| Formula | Symmetry | System | Functional | Remark | Result | measured |
|---|---|---|---|---|---|---|
| triclinic Si2As3PO14 | P1 | - | PBEsol | - | directionally averaged hole effective mass (harmonic mean) 2.304 m0; mixing energy relative to SiP2O7 and SiAs2O7 in the P21/c structure 7.365 meV/atom | - |
| cubic Cd4Se3S | P-43m | - | PBE | - | density 5.171 g/cm^3; average nearest-neighbour interatomic distance 2.624 angstrom; lattice parameter a 6.134 angstrom; average distance d_avg from S to the 4 nearest atoms 2.592 angstrom; average distance d_avg from Se to the 4 nearest atoms 2.678 angstrom | - |
| Hf3ZrO8 | P1 | - | revPBE | doubtful: it includes the strain energy of another functional's geometry | enthalpy of formation -3.5 eV per atom | - |
| rhombohedral IrCo3Si4 | R3 | - | PBE | - | lattice parameter a 6.414 angstrom; unit-cell edge length c 7.876 angstrom | - |
| orthorhombic YScIn4Al2N8 | Fmm2 | - | r2SCAN | - | enthalpy of formation -0.7 eV per atom | - |
| tetragonal TiTaRu2(1 1 0) slab | P4/mmm | slab thickness = 8.7 Å | r2SCAN | - | N(E) within ~0.2 eV of EF 0.612 states/eV per atom | - |
| rock-salt InN | Fm-3m | (001) surface, 7.0 Å film | PBEsol | doubtful | N(E) within ~0.2 eV of EF 0.131 states/eV per atom | - |
| orthorhombic Te(1 0 0) slab | Cmmm | slab thickness = 4.5 Å | PBEsol | - | computed energy gap 0.0 eV | bulk Te (P3121): band gap 0.33 eV (298 K) |
| AlN | F-43m | - | PBEsol | - | lattice parameter a 4.380 angstrom; density 3.240 g/cm^3; average nearest-neighbour interatomic distance 1.897 angstrom; minimum interatomic distance 1.897 angstrom | a = 4.38 Å (zincblende, 298 K); AlN (P63mc): density 3.3 g/cm³ (ceramic, 99% purity) |
| tetragonal SnGeO4(0 0 1) slab | P-42_1m | slab thickness = 18.3 Å | RPBE+D3 | doubtful: it includes the strain energy of another functional's geometry | surface energy σ 2.1 J/m2 | - |
| tetragonal ThPd2Si2(1 0 0) slab | I4/mmm | slab thickness = 8.4 Å | LDA | - | surface energy σ 1.9 J/m2 | - |
| orthorhombic HfTiO4(0 1 0) slab | P2_12_12 | slab thickness = 10.1 Å | LDA | - | electron affinity 4.2 eV | - |